(100)-oriented Si slab with a 2×1 reconstruction and every dimer atom singly terminated by Cl, one impact of a neutral 25 eV F atom, 0° incidence (along the normal), aimed 0.1 Å from the top Si atom, passing an Cl 1.9 Å above the top at 0.75 Å and an Si at the top at 0.10 Å, slab temperature 0 K by r2SCAN+rVV10 on r2SCAN geometries (remark: not checked against measurements; one trajectory, not a mean) => lasting energy change (of the relaxed slab holding the F and whatever left it, at rest, over the untouched slab and the free projectile) 1.21 eV
Al(CH₃)Cl₂ + HCl → AlCl₃ + CH₄ protolysis transition state in the gas phase, singlet pathway by ωB97X-D3(BJ) => magnitude of the imaginary frequency 843 cm-1, total Hirshfeld charge on the first reactant's atoms -0.09 e